Simulation summary

Manganese substituting for cobalt in ZrCo2Zn (No. 225) (1 in 16) was studied in SevenNet-l3i5 (machine-learned potential), where its substitution energy equals 0.43 eV.
Gallium substituting for zinc (site 4 of 4) in ordered ZnS0.25Te0.75 (No. 156) (1 in 16) was studied in HSE06 hybrid DFT (remark: doubtful: it includes the strain energy of another functional's geometry), where its substitution energy equals 1.41 eV.
Within DFT (PBEsol), lithium substituting for gallium in Mo2Ga2C (No. 194) (1 in 16) is found to have a substitution energy of 1.03 eV.
Within MACE-MPA-0 (machine-learned potential), zinc substituting for germanium in Ni5GeSi (No. 123) (1 in 4) is found to have a substitution energy of 0.60 eV.
Within DFT-LDA, germanium substituting for phosphorus in Cu3PS4 (No. 121) (1 in 4) (remark: doubtful: it includes the strain energy of another functional's geometry) is found to have a substitution energy of -0.25 eV.
Iron substituting for bismuth (9-fold site) in La7Bi3N2 (No. 139) (1 in 6) was studied in PET-OMat-S (machine-learned potential), where its substitution energy equals 3.48 eV.
Within DFT (PBEsol), lead substituting for bismuth in AgBiF4 (No. 109) (1 in 4) is found to have a substitution energy of 0.98 eV.
Magnesium substituting for tin in RuSn2 (No. 140) (1 in 16) was studied in PET-OMat-S (machine-learned potential), where its substitution energy equals 0.06 eV.
Within r2SCAN meta-GGA, gallium substituting for aluminum in ZrNiCuAl (No. 216) (1 in 8) is found to have a substitution energy of 0.24 eV.
Within r2SCAN meta-GGA, boron substituting for carbon in KCN6O2 (No. 2) (1 in 4) is found to have a substitution energy of 0.09 eV.
Within MACE-MPA-0 (machine-learned potential), antimony substituting for silicon in ordered Sn0.5Ge1.5SiN4 (No. 166) (1 in 4) is found to have a substitution energy of 4.05 eV.
Within MACE-MPA-0 (machine-learned potential), bromine substituting for sulfur (site 1 of 2) in BaCu2SnS4 (No. 152) (1 in 12) is found to have a substitution energy of -0.06 eV.
Within PET-MAD-S 1.6 (machine-learned potential), sulfur substituting for nitrogen (site 1 of 5) in Ta5WCN5 (No. 6) (1 in 10) is found to have a substitution energy of 2.56 eV.
Lead substituting for barium in BaUO4 (No. 57) (1 in 4) was studied in SCAN (remark: doubtful: it includes the strain energy of another functional's geometry), where its substitution energy equals 4.89 eV.
Within r²SCAN+D3(BJ), zinc substituting for indium (site 2 of 2) in epsilon-InSe (1 in 16) (remark: doubtful) is found to have a substitution energy of 0.73 eV.
Chlorine substituting for oxygen (next to 2 Zr) in Ba3Zr2TaO9 (No. 164) (1 in 18) was studied in HSE06 hybrid DFT (remark: doubtful: it includes the strain energy of another functional's geometry), where its substitution energy equals 4.53 eV.